Computed values

At the r2SCAN meta-GGA level, Mo<sub>3</sub>TiCN<sub>3</sub> in P3m1 (remark: doubtful: it includes the strain energy of another functional's geometry) shows an E<sub>mix</sub> (ref. TiMo<sub>3</sub>N<sub>4</sub> and TiMo<sub>3</sub>C<sub>4</sub>, both P-6m2) of 34.30 meV per atom.